Computed values

formula & system & functional & remark & result \\
\hline
Σ43 (556)[1-10] symmetric tilt grain boundary in bcc Mo & - & LAK + Landauer transport & the same calculation in r2SCAN missed its lab check & specific resistance 0.742 fΩ m²; mean electron reflection probability 46.3 %; Landauer conductance per area 0.6240 ×10¹⁵ S/m² \\
Al_Ru at the asymmetric Σ75 (3 -4 0)/(2 -11 10) GB (θ = 52.2°) in CsCl-structured RuAl & lowest arrangement found, 3.0 antisite atoms per nm² & LAK + Landauer transport & the same calculation in r2SCAN missed its lab check on pure metals' clean boundaries & specific resistance 2.18 fΩ m²; mean electron reflection probability (incident from the (3 -4 0) grain) 74.7 %; mean electron reflection probability (incident from the (2 -11 10) grain) 74.8 %; Landauer conductance per area 0.3427 ×10¹⁵ S/m² \\
Σ11 (332)[1-10] symmetric tilt grain boundary in CsCl-type RhAl & - & r²SCAN + Landauer transport & this method missed its lab check on pure metals' clean boundaries & specific resistance 3.57 fΩ m²; mean electron reflection probability 60.1 %; Landauer conductance per area 0.1681 ×10¹⁵ S/m² \\
fcc Cu(111) junction with an Si areal density of 7.5 × 10¹⁸ m⁻² between the two Cu leads & listed from the bottom up, close-packed rows parallel, the two leads twinned & r²SCAN + Landauer transport & this method missed its lab check on sharp joins of pure metals; an idealized interface; a lower structure may exist & specific resistance 0.290 fΩ m²; mean electron reflection probability 24.4 %; Landauer conductance per area 0.8432 ×10¹⁵ S/m² \\
fcc Cu(111) / 4 atomic planes of Mo2N (fcc metal with ordered N in half of its octahedral holes)(001) / fcc Cu(111) junction & listed from the bottom up, matched at 10:3:10 surface cells, strained by up to 2%, each crystal's close-packed rows turned from the last one's by 14° then 14°, the two leads twinned & LAK + Landauer transport & the same calculation in r2SCAN missed its lab check on sharp joins of pure metals; an idealized interface & specific resistance 2.53 fΩ m²; mean electron reflection probability 73.8 %; Landauer conductance per area 0.2918 ×10¹⁵ S/m² \\
FeB-type TiSi(010) / 4 atomic planes of hcp Ru(0001) / FeB-type TiSi(010) junction & listed from the bottom up, matched at 3:15:3 surface cells, strained by up to 2.1%, each crystal's close-packed rows turned from the last one's by 8° then 8° & r²SCAN + Landauer transport & this method missed its lab check on sharp joins of pure metals; an idealized interface; it has moments that may be an artifact; a lower structure may exist & specific resistance 7.39 fΩ m²; mean electron reflection probability 64.9 %; Landauer conductance per area 0.08779 ×10¹⁵ S/m² \\
fcc Cu(111) / Pd3Si-terminated Fe2P-type Pd2Si(0001) junction & listed from the bottom up, matched at 7:1 surface cells, strained by up to 1.7%, each crystal's close-packed rows turned from the last one's by 10° & LAK + Landauer transport & the same calculation in r2SCAN missed its lab check on sharp joins of pure metals; an idealized interface & specific resistance 2.01 fΩ m²; mean electron reflection probability (incident from the lower Cu) 74.3 %; mean electron reflection probability (incident from the upper Pd2Si) 41.2 %; Landauer conductance per area 0.2875 ×10¹⁵ S/m² \\
the bcc Mo(001) / Al-terminated CsCl-type RuAl(001) junction & listed from the bottom up, strained by up to 2.8%, close-packed rows parallel & PBEsol + Landauer transport & the same calculation in r2SCAN missed its lab check on sharp joins of pure metals; an idealized interface & specific resistance 3.06 fΩ m²; mean electron reflection probability 80.3 %; Landauer conductance per area 0.2626 ×10¹⁵ S/m² \\
the Σ13 (510)[001] symmetric tilt grain boundary in CsCl-type IrAl & - & LAK + Landauer transport & the same calculation in r2SCAN missed its lab check on pure metals' clean boundaries; the boundary changed form in its last relaxation & specific resistance 8.60 fΩ m²; mean electron reflection probability 71.2 %; Landauer conductance per area 0.08284 ×10¹⁵ S/m² \\
Si-terminated fluorite CoSi2(111) / 4 atomic planes of bcc Mo(110) / Si-terminated fluorite CoSi2(111) junction & listed from the bottom up, matched at 8:15:8 surface cells, strained by up to 3%, each crystal's close-packed rows turned from the last one's by 5° then 5°, the two leads aligned & LAK + Landauer transport & the same calculation in r2SCAN missed its lab check on sharp joins of pure metals; an idealized interface & specific resistance 2.73 fΩ m²; mean electron reflection probability 68.7 %; Landauer conductance per area 0.2514 ×10¹⁵ S/m² \\
metal/barrier/metal stack of fcc Rh(111), 2 atomic planes of NaCl-structure TiN(001), and fcc Rh(111) & listed from the bottom up, matched at 16:11:16 surface cells, strained by up to 1.6%, each crystal's close-packed rows turned from the last one's by 4° then 4°, the two leads aligned & LAK + Landauer transport & the same calculation in r2SCAN missed its lab check on sharp joins of pure metals; an idealized interface & specific resistance 1.95 fΩ m²; mean electron reflection probability 81.3 %; Landauer conductance per area 0.4175 ×10¹⁵ S/m² \\
Cu(001)/Rh(001) interface between fcc Cu and fcc Rh & listed from the bottom up, coherent, strained by up to 3.1%, close-packed rows parallel & LAK + Landauer transport & the same calculation in r2SCAN missed its lab check; an idealized interface & specific resistance 0.491 fΩ m²; mean electron reflection probability (incident from the lower Cu) 20.0 %; mean electron reflection probability (incident from the upper Rh) 65.0 %; Landauer conductance per area 0.8655 ×10¹⁵ S/m² \\
the hcp Ru(0001) / B20 PtAl(001) junction & listed from the bottom up, matched at 15:4 surface cells, strained by up to 1%, each crystal's close-packed rows turned from the last one's by 7° & PBEsol + spin-orbit coupling + Landauer transport & the same calculation in r2SCAN missed its lab check on sharp joins of pure metals; an idealized interface; sensitive to the cell, as the crystal has few channels; may not be converged & specific resistance 8.50 fΩ m²; mean electron reflection probability (incident from the lower Ru) 94.7 %; mean electron reflection probability (incident from the upper PtAl) 54.5 %; Landauer conductance per area 0.08772 ×10¹⁵ S/m² \\
fcc Ir(111) junction with an S areal density of 3.5 × 10¹⁸ m⁻² between the two Ir leads & listed from the bottom up, close-packed rows parallel, the two leads twinned & LAK + Landauer transport & the same calculation in r2SCAN missed its lab check on sharp joins of pure metals; an idealized interface & specific resistance 0.514 fΩ m²; mean electron reflection probability 48.9 %; Landauer conductance per area 0.9507 ×10¹⁵ S/m² \\
bcc W(110)/melt-quenched Ti3SiN4/bcc W(110) junction with a Ti3SiN4 thickness of about 10 Å & the lowest in energy of 3 small samples, listed from the bottom up, close-packed rows parallel & PBEsol + spin-orbit coupling + Landauer transport & the same calculation in r2SCAN missed its lab check on sharp joins of pure metals; a learned potential made the glass & specific resistance 7.33 fΩ m²; mean electron reflection probability 84.5 %; Landauer conductance per area 0.1152 ×10¹⁵ S/m² \\
bcc Mo/fcc Ir heterointerface with Mo(110) ∥ Ir(111) as the contact planes & mean of 3 small samples, listed from the bottom up, matched at 14:15 surface cells, strained by up to 1.1%, each crystal's close-packed rows turned from the last one's by 11°, with about 25% of the atoms exchanged at random between the two interfacial planes & r²SCAN + Landauer transport & this method missed its lab check on sharp joins of pure metals; the mixing is imposed, and needn't be stable & specific resistance 0.970 fΩ m² \\